DFT results

## aqueous reaction H2O + H6O9Si3 (SMILES O[Si]1(O)O[Si](O)(O)O[Si](O)(O)O1) → Si(OH)3(OSi(OH)2(OSi(OH)3)), undissociated molecules at 1 mol/L in pure water, no explicit solvent
r²SCAN-D4/SMD//B3LYP-D4 results
remark: checked against only a few measurements
free energy of reaction ΔG_r (T = 25 °C): 15.7 kJ/mol